DFT results

1. monoclinic InGaZnO4 (space group #10), W_In-V_Ga pair, ordered cations, ground-state configuration in each charge state: HSE06 (remark: the supercell may bias an open shell's anisotropy; not checked against measurements) algebraically smallest eigenvalue of P_ij, the elastic dipole tensor, in the +1 charge state with E_F at the valence-band edge (positive if the crystal expands) -0.5 eV, elastic dipole P_mid (intermediate eigenvalue, positive for outward expansion of the crystal), charge +1, E_F = VBM 3.5 eV, maximum principal elastic dipole, charge +1, E_F − E_VBM = 0 (positive for expansion) 7.3 eV
2. CF3COOH on amorphous SiO2 bearing 2.1 nm⁻² –OSi(CH3)3 and 2.1 nm⁻² OH, not dissociated, surface concentration 0.69E14 cm-2: r²SCAN+rVV10 (remark: not checked against measurements; one small patch, and a learned potential made the glass; the surface is metastable, as it has a lower form; at best metastable, as a reacted form is lower in r2SCAN+rVV10) adsorption energy (negative if bound) -0.83 eV
3. a-HfO2 with a surface OH coverage of 6.7 per nm², reaction O-H* + APTES → O-Si(OEt)2(C3H8N)* + EtOH (APTES = (3-aminopropyl)triethoxysilane), in-plane cell area 1.19 nm²: rev-vdW-DF2//r²SCAN+rVV10 (remark: r2SCAN+rVV10 missed its lab check on barriers; one patch of a glass that a learned potential made) reaction barrier from the adsorbed state 1.01 eV, transition-state energy referenced to the reactants at infinite separation -0.78 eV
4. diamond cubic Si, As_Si-Pt_Si pair, charge 0, spin 1/2, about Cs symmetry, nucleus: Si with 4 Si at 2.35 to 2.39 Å, 3.79 Å from the atom with the most spin, mean of 2 alike: DD-PBE0 on HSE06 geometries (remark: the isotropic part lacks core polarization) ²⁹Si isotropic hyperfine coupling constant -22.6 MHz, ²⁹Si dipolar hyperfine coupling T (A∥ = a_iso + 2T) -2.74 MHz
5. Ru(0001)-(2×2) with 0.25 ML of O in hcp sites, F atom (bonded to B, and to Ru of the surface) of intact adsorbed BF3, surface coverage 0.99 nm⁻²: RPBE ΔSCF on r²SCAN+rVV10 geometries (remark: not checked against measurements) chemical shift of the fluorine 1s binding energy relative to fluorine bonded to boron in BF3 vapour, corrected by adding the work function of the adsorbate-free surface -4.77 eV
6. clean Mo(110) surface, P atom (bonded to 3 H, and to Mo of the surface) of intact adsorbed PH3, surface coverage 0.89 nm⁻²: PBEsol ΔSCF on r²SCAN+rVV10 geometries (remark: not checked against measurements; at best metastable, as a reacted form is lower) P 2p3/2 BE shift from P with 3 bonded H neighbors in PH3 vapor (WF of the adsorbate-free surface added) -2.75 eV
7. *SiBr2I2 → *SiBrI2 + *Br on NbSi2(10-12) (Si-terminated): harmonic transition-state theory on r²SCAN+rVV10//rev-vdW-DF2 (remark: the same calculation in rev-vdW-DF2 missed its lab check on barriers; further bonds break past the saddle) 200 °C forward rate constant, log10(k/s⁻¹) 10.5, 300 °C forward rate constant, log10(k/s⁻¹) 10.9, 400 °C forward rate constant, log10(k/s⁻¹) 11.2, log10 of the reverse reaction rate per site in s⁻¹ at unit coverages and 300 °C -3.0, reactive sticking coefficient at 300 °C (log10) -0.6